Calculated properties

When bis(tert-butylimido)bis(dimethylamido)molybdenum adsorbed on a full inhibitor layer of acetylacetone (enol) (bound by Hacac + NH2* → C5H7O2* + NH3; 3.4 per nm²) on amorphous Si₃N₄ film surface with NH₂ and NH site densities of 4.3 and 4.3 nm⁻², respectively (1.16 nm² supercell) is calculated with transition-state theory on r2SCAN+rVV10 (remark: not checked against measurements; crowded by its periodic images; one patch of a glass that a learned potential made; the slab has a lower form; with estimated vibrations), the Arrhenius activation energy for molecular desorption (250 °C) is 0.75 eV, the log10(ν_des / s⁻¹) for desorption of the intact molecule at 250 °C is 19.7, the decadic logarithm of the molecular desorption rate constant in s⁻¹ at 150 °C is 10.8 and the decadic logarithm of the molecular desorption rate constant in s⁻¹ at 250 °C is 12.5.
When bis(ethylbenzene)molybdenum adsorbed on bare W(110) slab (1.13 nm² supercell) is calculated with transition-state theory on optB88-vdW//r2SCAN+rVV10 (remark: not checked against measurements; a lower, reacted state exists; a structure isn't fully relaxed; crowded by its periodic images; the adsorbed molecule has a nearly broken bond), the Arrhenius activation energy for molecular desorption (250 °C) is 3.92 eV, the decadic logarithm of the molecular desorption rate constant in s⁻¹ at 150 °C is -28.8, the decadic logarithm of the molecular desorption rate constant in s⁻¹ at 250 °C is -19.8, the decadic logarithm of the molecular desorption rate constant in s⁻¹ at 350 °C is -13.8 and the decadic logarithm of the molecular desorption rate constant in s⁻¹ at 450 °C is -9.4.
We ran transition-state theory on ωB97M-V//r2SCAN+rVV10 on pentakis(dimethylamido)tantalum adsorbed on a-HfO₂ with an OH site density of 6.7 sites/nm² (1.19 nm² supercell) (remark: not checked against measurements; a lower, reacted state exists; one patch of a glass that a learned potential made) and found that its Arrhenius activation energy for molecular desorption (250 °C) is 1.28 eV, its decadic logarithm of the molecular desorption rate constant in s⁻¹ at 150 °C is 4.9, its decadic logarithm of the molecular desorption rate constant in s⁻¹ at 250 °C is 7.9, its decadic logarithm of the molecular desorption rate constant in s⁻¹ at 350 °C is 9.8 and its decadic logarithm of the molecular desorption rate constant in s⁻¹ at 450 °C is 11.2.
When H2O adsorbed on a full inhibitor layer of acetic acid (bound by AcOH + OH* → C2H3O2* + H2O; 5.6 per nm²) on Cu₂O(100) surface bearing 5.6 bridging OH groups per nm², representing the native oxide of copper (1.43 nm² supercell) is calculated with transition-state theory on r2SCAN+rVV10 (remark: this method missed its lab check on layers' densities and losses; the reference surface relaxed to a lower form), the Arrhenius activation energy for molecular desorption (250 °C) is 0.39 eV, the log10(ν_des / s⁻¹) for desorption of the intact molecule at 250 °C is 16.6, the decadic logarithm of the molecular desorption rate constant in s⁻¹ at 150 °C is 12.0 and the decadic logarithm of the molecular desorption rate constant in s⁻¹ at 250 °C is 12.9.